XeC2O4F2 (C2/m) by HSE06+BSE => binding energy of the lowest Q = 0 exciton 4.265 eV
Hf2CN4 (P-3m1), +1% biaxial strain in the (0001) plane by HSE06+BSE => binding energy of the lowest Q = 0 exciton 0.348 eV, refractive index at λ = 589 nm from the Bethe–Salpeter equation 2.547
CCl3F3Ge (C2/m), +1% uniaxial strain along [100] by G0W0+BSE => binding energy of the lowest Q = 0 exciton 2.898 eV, spectral position of the lowest-energy bright exciton 6.209 eV, refractive index at λ = 589 nm from the Bethe–Salpeter equation 1.536
C3H5N9 (No. 2), ε_biax = +1% in the (001) plane by HSE06+BSE => binding energy of the lowest Q = 0 exciton 1.660 eV, spectral position of the lowest-energy bright exciton 3.622 eV, refractive index at λ = 589 nm from the Bethe–Salpeter equation 1.769
Rb3SbF6 (No. 146) by HSE06+BSE => binding energy of the lowest Q = 0 exciton 1.894 eV, spectral position of the lowest-energy bright exciton 3.818 eV, refractive index at λ = 589 nm from the Bethe–Salpeter equation 1.650
SiBr4 (No. 217) by HSE06+BSE => binding energy of the lowest Q = 0 exciton 2.229 eV, spectral position of the lowest-energy bright exciton 4.243 eV, refractive index at λ = 589 nm from the Bethe–Salpeter equation 1.759
double perovskite NaLa2TaO6 by HSE06+BSE (remark: doubtful) => binding energy of the lowest Q = 0 exciton 0.969 eV, spectral position of the lowest-energy bright exciton 5.018 eV, refractive index at λ = 589 nm from the Bethe–Salpeter equation 2.131
C8H4N2 (No. 14) by HSE06+BSE => binding energy of the lowest Q = 0 exciton 1.394 eV, spectral position of the lowest-energy bright exciton 2.955 eV, refractive index at λ = 589 nm from the Bethe–Salpeter equation 1.943